Q: What does r²SCAN give for Sc8CSe3S3 (space group R-3m)?
A: The electrons per atom (filled shells, Sc 3d) is 2.0, the band centre from the Fermi level (filled shells, Sc 3d) is -2.99 eV, the electrons per atom (filled shells, C 2p) is 3.5, the band centre from the Fermi level (filled shells, C 2p) is -2.90 eV, the electrons per atom (filled shells, Se 4p) is 4.8 and the band centre from the Fermi level (filled shells, Se 4p) is -4.85 eV.